Calculated properties

amorphous Si₂N₂O with surface coverages of 1.7 nm⁻² for NH₂, 3.4 nm⁻² for OH and 3.4 nm⁻² for NH, reaction N-H* + Hf(NMe2)4 → N-Hf(NMe2)3* + HNMe2 (Hf(NMe2)4 = tetrakis(dimethylamido)hafnium) at a full inhibitor layer of (dimethylamino)trimethylsilane (bound by SiMe3(NMe2) + H* → SiC3H9* + C2H7N; 2.5 per nm²), 1.18 nm² surface unit cell
functional: HSE06-D3(BJ)//r2SCAN+rVV10
remark: not checked against measurements; its edge-sharing tetrahedra may be unusually reactive; one patch of a glass that a learned potential made; the slab has a lower form
transition-state energy referenced to the reactants at infinite separation: 1.39 eV
activation barrier from the adsorbed state: 2.10 eV
increase in TS energy caused by the inhibitor, relative to the uninhibited surface, each at its best site: 2.54 eV
reaction energy from the separated reactants to the adsorbed products: 1.01 eV
ΔE_rxn (separated reactants → separated products): 0.92 eV

bare W(110), reaction [C2H5O]* + MoF6 → F* + [C2H5O]MoF5* at a full inhibitor layer of ethanol (bound by EtOH → C2H5O* + ½ H2; 6.7 per nm²), less one molecule per cell,, 1.48 nm² cell
functional: r2SCAN+rVV10
remark: not checked against measurements; other bonds change too; the reference layer relaxed to a lower form; the top is only an upper limit; the top may be a constrained point on the way into the layer
transition-state energy referenced to the reactants at infinite separation: -1.32 eV

amorphous Al₂O₃ with 7.2×10¹⁴ OH/cm², reaction O-H* + Hf(OiPr)4 → O-Hf(OiPr)3* + iPrOH (Hf(OiPr)4 = tetraisopropoxohafnium), 2.22 nm² surface unit cell
functional: r2SCAN+rVV10
remark: this method missed its lab check on barriers; a lower path may exist; one patch of a glass that a learned potential made; the slab has a lower form
transition-state energy referenced to the reactants at infinite separation: -2.37 eV

amorphous Si₃N₄, surface groups: 4.3 NH₂/nm² + 4.3 NH/nm², reaction [C8H17O3P]H* + HfCp(NMe2)3 → [C8H17O3P]Hf(C5H5)(NMe2)2* + HNMe2 (HfCp(NMe2)3 = (cyclopentadienyl)tris(dimethylamido)hafnium) at a full inhibitor layer of octylphosphonic acid (bound by OctPO3H2 + NH2* → PC8H18O3* + NH3; 4.3 per nm²), 1.16 nm² surface unit cell
functional: HSE06-D3(BJ)//r2SCAN+rVV10
remark: not checked against measurements; from a constrained structure, not a true saddle; its edge-sharing tetrahedra may be unusually reactive; one patch of a glass that a learned potential made; the slab has a lower form
transition-state energy referenced to the reactants at infinite separation: 5.30 eV
activation barrier from the adsorbed state: 5.92 eV